First-principles data

Compound, Symmetry, Case, Method, Remark, Formation enthalpy [eV]
trigonal Ca6Pd2Ge, "P31m, no. 157", "neutral carbon interstitial (C(i)), vs. pure elements, 27 atoms/cell", DFT-r2SCAN, doubtful: it includes the strain energy of another functional's geometry, 0.62
tetragonal MgLa2Y, "P4mm, no. 99", "neutral lanthanum vacancy (V(La)) (next to 8 La and 4 Mg), vs. pure elements, 32 atoms/cell", DFT-HSE06, doubtful: it includes the strain energy of another functional's geometry, 1.43
hexagonal MgZr3C2, "P6_3/mmc, no. 194", "neutral zirconium self-interstitial (Zr(i)), vs. pure elements, 36 atoms/cell", optPBE-vdW, doubtful: it includes the strain energy of another functional's geometry, 0.72
monoclinic In5GaP6, "C2, no. 5", "neutral indium-on-phosphorus antisite (In(P)) (site 1 of 3), vs. pure elements, 36 atoms/cell", DFT-HSE06, doubtful: it includes the strain energy of another functional's geometry, 3.31
tetragonal WPtAl, "I-4m2, no. 119", "neutral carbon interstitial (C(i)), vs. pure elements, 24 atoms/cell", r2SCAN+rVV10, doubtful: it includes the strain energy of another functional's geometry, 1.24
Hf2TiSnS8, P3m1, "neutral Sn-on-Hf antisite (site 2 of 2), 36-atom cell, from the pure elements", DFT-PBEsol, doubtful: it includes the strain energy of another functional's geometry, 4.59
tetragonal CaHfAg2Sb4, "P4mm, no. 99", "neutral antimony self-interstitial (Sb(i)), vs. pure elements, 32 atoms/cell", DFT-PBEsol, -, 2.63
MgSn2O3, Pmmn, "neutral Mg-on-Sn antisite, 24-atom cell, from the pure elements", DFT (LDA), doubtful: it includes the strain energy of another functional's geometry, -1.81
monoclinic K2TeBr4I2, "C2/m, no. 12", "neutral potassium vacancy (V(K)), vs. pure elements, 36 atoms/cell", DFT-HSE06, doubtful: it includes the strain energy of another functional's geometry, 4.49
hexagonal ordered Mg0.5Zn0.5S0.5Se0.5, "P6_3mc, no. 186", "neutral magnesium vacancy (V(Mg)), vs. pure elements, 32 atoms/cell", optB88-vdW, doubtful: it includes the strain energy of another functional's geometry, 5.48
trigonal BaScIrO6, "P312, no. 149", "neutral iridium self-interstitial (Ir(i)), vs. pure elements, 27 atoms/cell", DFT-HSE06, doubtful: it includes the strain energy of another functional's geometry, -3.72
tetragonal Ge5Si7, "P-4m2, no. 115", "neutral germanium self-interstitial (Ge(i)), 48-atom supercell, Ge-rich conditions", DFT (LDA), doubtful: it includes the strain energy of another functional's geometry, 3.32